Simulation summary

FeNi2Pd2Cu3 in P4mm was studied in PBEsol, where its magnetic moment per atom equals 0.51 μ_B/atom.
Within SOGGA, CsCoS2 in Immm (-1.5% biaxial strain in the (100) plane) is found to have a magnetic moment per atom of 0.22 μ_B/atom.
Within WC, MnCu2Ga in Fm-3m, cubic (Fm-3m starting geometry) is found to have a magnetic moment per atom of 0.90 μ_B/atom.
Ti3Co5Al2 in P4/mmm (+1.2% biaxial strain in the (001) plane) was studied in LDA+SOC (remark: doubtful), where its magnetic moment per atom equals 0.00 μ_B/atom.
Within HISS, MnCuCo4Sn2 in P4/mmm, tetragonal (-0.75% equibiaxial strain in (001)) (remark: doubtful: it relaxed to a cell whose proportions differ from the given one's by over 8%) is found to have a magnetic moment per atom of 1.41 μ_B/atom.
Within r2SCAN, IrFe8 in I4/mmm (remark: doubtful: it relaxed to a cell whose proportions differ from the given one's by over 8%) is found to have a magnetic moment per atom of 2.60 μ_B/atom.
MnMo7 in P4/mmm, tetragonal was studied in SCAN, where its magnetic moment per atom equals 0.28 μ_B/atom.
Within PBEsol+SOC, CoTi2Se4 in C2/m is found to have a magnetic moment per atom of 0.06 μ_B/atom.
NbMnGa in I4mm, tetragonal was studied in r2SCAN (remark: doubtful: it relaxed to a cell whose proportions differ from the given one's by over 8%), where its magnetic moment per atom equals 0.50 μ_B/atom.
Fe8Co4GaGe3 in P-43m, cubic was studied in r²SCAN-L, where its magnetic moment per atom equals 1.34 μ_B/atom.
Mn3Pd7 in C2/m, monoclinic (spin-polarized, FM) was studied in r2SCAN, where its magnetic moment per atom equals 1.42 μ_B/atom.
Co2PtSiO4 in Fmm2 was studied in r2SCAN, where its magnetic moment per atom equals 0.75 μ_B/atom.
Ni in R-3m was studied in PBEsol+SOC, where its magnetic moment per atom equals 0.63 μ_B/atom. In the lab, Ni (fcc, Fm-3m) shows a saturation moment per atom of 0.61 μB (298 K).
Within HSE06, Mn3Si in Pm-3n (on the lattice of Mo3Si) is found to have a magnetic moment per atom of 2.91 μ_B/atom.
Fe2Si in P-3m1, trigonal (-1% equibiaxial strain in (0001)) was studied in MS1 (remark: doubtful), where its magnetic moment per atom equals 0.67 μ_B/atom.
Mn3Fe3PtCo in P4mm (+0.75% biaxial strain in the (001) plane) was studied in BEEF-vdW (remark: doubtful), where its magnetic moment per atom equals 0.72 μ_B/atom.